First-principles data

compound	system	functional	remark	C_Q (e²qQ/h) of ¹⁷O [MHz]	asymmetry parameter of the nuclear quadrupole interaction
InGaZnO4 in the amorphous phase	O atom (bonded to 2 In, 1 Ga and 1 Zn; 3.55 Å from the defect) at interstitial H (charge +1; as a hydroxyl; nearest metals Ga at 2.5 Å, Zn at 2.6 Å, Zn at 2.7 Å, In at 2.7 Å and Zn at 3.1 Å)	r2SCAN	such values missed their lab check; a learned potential made the glass	3.77	0.72